Simulation summary

We ran r²SCAN+rVV10 on CaMg3Bi3 (space group R-3, rhombohedral) and found that its imaginary part of the dielectric constant due to interband transitions at 0.5 eV is 14, its imaginary part of the dielectric constant due to interband transitions at 0.75 eV is 11, its imaginary part of the dielectric constant due to interband transitions at 1 eV is 8.8, its imaginary part of the dielectric constant due to interband transitions at 1.25 eV is 6.5, its imaginary part of the dielectric constant due to interband transitions at 1.5 eV is 3.9 and its imaginary part of the dielectric constant due to interband transitions at 2 eV is 1.0.
We ran r²SCAN on Ag5Al4 (space group C2/m, monoclinic) and found that its imaginary part of the dielectric constant due to interband transitions at 3 eV is 12 and its imaginary part of the dielectric constant due to interband transitions at 5 eV is 2.9.
We ran r²SCAN on ordered Hf0.5Zr0.5Pd3 (space group P63/mmc, hexagonal) and found that its imaginary part of the dielectric constant due to interband transitions at 0.5 eV is 9.5, its imaginary part of the dielectric constant due to interband transitions at 0.75 eV is 8.5, its imaginary part of the dielectric constant due to interband transitions at 1 eV is 13, its imaginary part of the dielectric constant due to interband transitions at 1.25 eV is 16, its imaginary part of the dielectric constant due to interband transitions at 1.5 eV is 18 and its imaginary part of the dielectric constant due to interband transitions at 2 eV is 29.
When CaScRh2 (space group P4/mmm, tetragonal) is calculated with r²SCAN, the imaginary part of the dielectric constant due to interband transitions at 3 eV is 6.2 and the imaginary part of the dielectric constant due to interband transitions at 5 eV is 11.
We ran r²SCAN on NbMnCoIr (space group Pmmm, orthorhombic) and found that its imaginary part of the dielectric constant due to interband transitions at 0.5 eV is 22, its imaginary part of the dielectric constant due to interband transitions at 0.75 eV is 18, its imaginary part of the dielectric constant due to interband transitions at 1 eV is 27, its imaginary part of the dielectric constant due to interband transitions at 1.25 eV is 26, its imaginary part of the dielectric constant due to interband transitions at 1.5 eV is 25 and its imaginary part of the dielectric constant due to interband transitions at 2 eV is 23.
When ordered Zr0.5Ti0.5Si2 (space group Amm2, orthorhombic) is calculated with r²SCAN, the imaginary part of the dielectric constant due to interband transitions at 0.5 eV is 65, the imaginary part of the dielectric constant due to interband transitions at 0.75 eV is 37, the imaginary part of the dielectric constant due to interband transitions at 1 eV is 29, the imaginary part of the dielectric constant due to interband transitions at 1.25 eV is 24, the imaginary part of the dielectric constant due to interband transitions at 1.5 eV is 23 and the imaginary part of the dielectric constant due to interband transitions at 2 eV is 23.
When Sr2In17 (space group R-3m, rhombohedral) is calculated with r²SCAN, the imaginary part of the dielectric constant due to interband transitions at 0.5 eV is 187, the imaginary part of the dielectric constant due to interband transitions at 0.75 eV is 124, the imaginary part of the dielectric constant due to interband transitions at 1 eV is 76, the imaginary part of the dielectric constant due to interband transitions at 1.25 eV is 51, the imaginary part of the dielectric constant due to interband transitions at 1.5 eV is 36 and the imaginary part of the dielectric constant due to interband transitions at 2 eV is 19.
When La8PTe4S3 (space group R-3m, rhombohedral) is calculated with r²SCAN+rVV10, the imaginary part of the dielectric constant due to interband transitions at 3 eV is 4.9 and the imaginary part of the dielectric constant due to interband transitions at 5 eV is 7.7.
We ran r²SCAN on HfNbGe2Sb2 (space group P4mm) and found that its imaginary part of the dielectric constant due to interband transitions at 0.5 eV is 32, its imaginary part of the dielectric constant due to interband transitions at 0.75 eV is 21, its imaginary part of the dielectric constant due to interband transitions at 1 eV is 16, its imaginary part of the dielectric constant due to interband transitions at 1.25 eV is 16, its imaginary part of the dielectric constant due to interband transitions at 1.5 eV is 12 and its imaginary part of the dielectric constant due to interband transitions at 2 eV is 20.
When ordered ZnGa2.5Al2.5 (space group C2/m, monoclinic) is calculated with r²SCAN, the imaginary part of the dielectric constant due to interband transitions at 3 eV is 8.6 and the imaginary part of the dielectric constant due to interband transitions at 5 eV is 1.8.
We ran r²SCAN on Ag8Zn4In (space group C2/m) and found that its imaginary part of the dielectric constant due to interband transitions at 0.5 eV is 91, its imaginary part of the dielectric constant due to interband transitions at 0.75 eV is 60, its imaginary part of the dielectric constant due to interband transitions at 1 eV is 22, its imaginary part of the dielectric constant due to interband transitions at 1.25 eV is 13, its imaginary part of the dielectric constant due to interband transitions at 1.5 eV is 11 and its imaginary part of the dielectric constant due to interband transitions at 2 eV is 12.
We ran r²SCAN on Y4SnC2Bi (space group P-6m2, hexagonal) and found that its imaginary part of the dielectric constant due to interband transitions at 3 eV is 7.8 and its imaginary part of the dielectric constant due to interband transitions at 5 eV is 7.7.